Within WC, K4AuI2Cl [Imma] (remark: doubtful) is found to have a directionally averaged hole effective mass (harmonic mean) of 1.971 m0.
Ge$_2$Sn$_2$STe$_3$ [P4mm, #99] was studied in LDA (VWN) (remark: doubtful: the gap is so narrow that the bands may be inverted), where its directionally averaged hole effective mass (harmonic mean) equals 0.108 m0.
FrCsNaSb [P-3m1] was studied in TASK (remark: doubtful), where its directionally averaged hole effective mass (harmonic mean) equals 3.020 m0.
Within DFT-r2SCAN, In3Al2P3As2 [Cm] is found to have a directionally averaged hole effective mass (harmonic mean) of 0.238 m0 and an optical transition energy (median) of 4.556 eV.
Al$_5$Sb$_3$Se$_3$ [Pmm2, #25] was studied in DFT-PBEsol, where its directionally averaged hole effective mass (harmonic mean) equals 0.261 m0, its Voigt–Reuss–Hill shear modulus equals 18.22 GPa, its isotropic Young's modulus in the Voigt–Reuss–Hill (VRH) scheme equals 46.51 GPa, its ν$_H$ equals 0.277 and its isotropic aggregate V$_P$ equals 3.860 km s⁻¹.
Within DFT-r2SCAN, Cu4Zn2SiGeS8 [C2] (+3% uniaxial strain along [010], other dimensions held) is found to have a directionally averaged hole effective mass (harmonic mean) of 0.714 m0, an energy difference ΔE with respect to the unstrained lattice of 5.499 meV per atom and an applied uniaxial stress (σ > 0 for tension) of 3.361 GPa.
Within optPBE-vdW, titanium dioxide [I4$_1$/a, #88] (fixed NbO$_2$ cell) is found to have a directionally averaged hole effective mass (harmonic mean) of 2.118 m0. Measurements on unstrained TiO2 (anatase, I41/amd) find a hole mass of 0.8 m_e.
C$_5$H$_7$Br$_2$N$_5$ [Pnma, #62] was studied in TASK (remark: doubtful), where its directionally averaged hole effective mass (harmonic mean) equals 2.853 m0.
Within WC, lithium potassium tungstate [I-4, #82] (remark: doubtful) is found to have a directionally averaged hole effective mass (harmonic mean) of 6.088 m0.
Within HSE06+D3, C$_6$HBr$_2$N$_3$O$_6$ [C2, #5] (remark: doubtful) is found to have a directionally averaged hole effective mass (harmonic mean) of 4.131 m0.
Ca$_2$HfTiO$_6$ [I4/m, #87] was studied in GLLB-SC (remark: doubtful), where its directionally averaged hole effective mass (harmonic mean) equals 2.352 m0.
Within HSE06+D3, Kr [Im-3m] (remark: doubtful) is found to have a directionally averaged hole effective mass (harmonic mean) of 2.970 m0.
As$_2$SO$_2$ [C2, #5] ((001) in-plane biaxial strain of +1.5%) was studied in r²SCAN+D3(BJ), where its directionally averaged hole effective mass (harmonic mean) equals 0.983 m0, its energy difference ΔE with respect to the unstrained lattice equals 1.904 meV per atom and its average in-plane stress (tensile positive) equals 1.193 GPa.
Within WC, Ba$_2$PbWO$_6$ [C2/m, #12] (remark: doubtful) is found to have a directionally averaged hole effective mass (harmonic mean) of 0.432 m0.
Within DFT-r2SCAN, Ba$_5$Hf$_4$O$_{13}$ [I4/mmm, #139] (under uniaxial strain of -2% in the [001] direction) (remark: doubtful) is found to have a directionally averaged hole effective mass (harmonic mean) of 1.459 m0.
C3H12AlN [R3m] (at 1 GPa) was studied in r²SCAN+D3(BJ) (remark: doubtful: two programs disagree under rVV10), where its directionally averaged hole effective mass (harmonic mean) equals 3.240 m0.
Within vdW-DF-C09, C3IN [P21/m] (on the lattice of C3BrN) (remark: doubtful) is found to have a directionally averaged hole effective mass (harmonic mean) of 0.920 m0.
greenockite (cadmium sulfide) (under uniaxial strain of -0.5% in the [1-100] direction) was studied in PBEsol+D3(BJ), where its directionally averaged hole effective mass (harmonic mean) equals 0.310 m0. Experiment gives unstrained CdS (P63mc) a hole mass of 0.8 m_e (300 K).
gallium phosphate [C2/m, #12] (fixed GaVO$_4$ cell) was studied in DFT-PBEsol, where its directionally averaged hole effective mass (harmonic mean) equals 2.934 m0.
Within LMBJ, RbMg$_4$As$_3$ [P4/mmm, #123] is found to have a directionally averaged hole effective mass (harmonic mean) of 0.901 m0.
tin disulfide [Fd-3m, #227] (strained +3.6% in shear between [001] and [110]) was studied in DFT-r2SCAN, where its directionally averaged hole effective mass (harmonic mean) equals 0.844 m0, its energy difference ΔE with respect to the unstrained lattice equals 3.713 meV per atom and its shearing stress equals 1.395 GPa.
NaNCO [Cmcm, #63] (at 8 GPa) was studied in TASK (remark: doubtful), where its directionally averaged hole effective mass (harmonic mean) equals 2.774 m0.
Within DFT-r2SCAN, Sb$_3$AlN$_2$As$_2$ [P3m1, #156] (remark: doubtful: the gap is so narrow that the bands may be inverted) is found to have a directionally averaged hole effective mass (harmonic mean) of 0.999 m0.
PF4 [P1] (on the lattice of AsF4) was studied in rev-vdW-DF2 (remark: doubtful), where its directionally averaged hole effective mass (harmonic mean) equals 5.793 m0.
A sheet of Sn2SeTe (-1% biaxial strain in its plane) was studied in LAK (remark: doubtful: it relaxed to a cell whose proportions differ from the given one's by over 8%), where its directionally averaged hole effective mass (harmonic mean) equals 0.620 m0, its energy difference ΔE with respect to the unstrained lattice equals 1.618 meV per atom and its average in-plane stress (tensile positive) equals -0.389 N/m.
Within rSCAN, CaHfNb$_2$O$_8$ [I-4m2, #119] is found to have a directionally averaged hole effective mass (harmonic mean) of 1.597 m0.
Sr$_2$SnBr$_8$ [C2/m, #12] was studied in DFT-PBEsol, where its directionally averaged hole effective mass (harmonic mean) equals 0.739 m0 and its optical transition energy (median) equals 6.375 eV.
Within TASK, C4H4Cl2 [P-1] (at 1.5 GPa) (remark: doubtful) is found to have a directionally averaged hole effective mass (harmonic mean) of 3.261 m0.
Within rVV10, C$_2$N$_2$O [Cmce, #64] (remark: doubtful) is found to have a directionally averaged hole effective mass (harmonic mean) of 2.068 m0.
Within DFT-r2SCAN, orthorhombic barium disilicide ((010) in-plane biaxial strain of -0.75%) is found to have a directionally averaged hole effective mass (harmonic mean) of 0.519 m0, an energy difference ΔE with respect to the unstrained lattice of 0.758 meV per atom and an average in-plane stress (tensile positive) of -0.514 GPa.
Within mBJ, IGZO [R3m, #160] ((10-10) in-plane biaxial strain of +0.5%) (remark: doubtful) is found to have a directionally averaged hole effective mass (harmonic mean) of 1.798 m0.
Sn$_2$GeSi$_5$ [Ima2, #46] was studied in DFT-r2SCAN (remark: doubtful: the gap is so narrow that the bands may be inverted), where its directionally averaged hole effective mass (harmonic mean) equals 0.152 m0.